DFT results

[PW91+SOC] Ag2 Pt1 (space group P-3m1, no. 164), lattice parameters set to PtCu2 values: N(E) within ~0.2 eV of E_F = 0.294 states/eV per atom, mean magnitude of the group velocity on the Fermi surface = 9.815 10⁵ m/s
[r²SCAN] Co1 Ni1 Sn2 (space group P4/mmm, no. 123): N(E) within ~0.2 eV of E_F = 0.613 states/eV per atom, mean magnitude of the group velocity on the Fermi surface = 4.042 10⁵ m/s, Voigt–Reuss–Hill shear modulus = 15.59 GPa, Young's modulus (Voigt–Reuss–Hill average) = 45.04 GPa, C11 = 170.6 GPa, C12 = 123.8 GPa